First-principles data

1. Ga2 Te5 (space group I4/m), Mo substitutional on Te (Mo_{Te}) (4-fold site), 1 in 20: GGA-PBEsol net spin moment of the cell 4 μB, largest spin moment on one atom 2.982 μB
2. Ba2 O6 Ti1 Zr1 (space group P4mm), Sb substitutional on Ti (Sb_{Ti}), 1 in 4: PBEsol+U net spin moment of the cell 1 μB, largest spin moment on one atom 0.541 μB